Computed values

HSE06 predicts that cubic SmNaO2 [Fd-3m] has a density of 5.72 g/cm³ and an energy above competing phases of 36 meV/atom. r²SCAN predicts that tetragonal ZnFe6MnC [I-4m2] has a density of 7.49 g/cm³, an energy above competing phases of 119 meV/atom, a cohesive energy of 4.39 eV/atom and a states at Fermi level of 0.43 per eV per atom. r²SCAN predicts that trigonal Al2Ni2Si [P-3m1] has a formation energy of -0.6 eV per atom. r²SCAN predicts that tetragonal LuLa4S4Cl [I4/m] has a shear modulus of 35 GPa and a Young's modulus of 91 GPa. PBEsol predicts that rhombohedral WZnBa2O6 [R-3m] has a net magnetic moment of 0.0 μB per atom. r²SCAN gives cubic Lu2SrO4 [Fd-3m] a density of 7.51 g/cm³, an energy above competing phases of 39 meV/atom and a cohesive energy of 6.71 eV/atom. r²SCAN+rVV10 gives Th3P4-type Nd3Se4 a shear modulus of 16 GPa and a Young's modulus of 45 GPa. r²SCAN+rVV10 predicts that Y2PtI2 [P-3m1] has a net magnetic moment of 0.0 μB per atom. HSE06 gives rhombohedral HfMoO7Te [R3] a theoretical least direct gap of 5.56 eV. HSE06 gives PdIF [Pca21] a theoretical least direct gap of 1.46 eV. r²SCAN gives orthorhombic Rh2NaH7 [Cmmm] a net magnetic moment of 0.0 μB per atom. r²SCAN+rVV10 predicts that HgBrCl [P212121] has a density of 5.80 g/cm³, an energy above competing phases of 17 meV/atom and a cohesive energy of 1.86 eV/atom. In experiments on HgBrCl (phase not stated), the density is 5.72 g/cm³. r²SCAN predicts that Ca2NiIrO6 [C2/m] has a density of 6.27 g/cm³, an energy above competing phases of 23 meV/atom and a cohesive energy of 5.22 eV/atom. r²SCAN gives cubic BiPtTm [F-43m] a density of 13.02 g/cm³, an energy above competing phases of -184 meV/atom and a states at Fermi level of 0.02 per eV per atom. r²SCAN+U gives NiF4 [I4/mmm] a volume of 11 Å³ per atom. r²SCAN predicts that trigonal Fe2RuC6N6 [P-31m] has a largest atomic moment of 3.43 μB and a magnetisation of 0.00 T.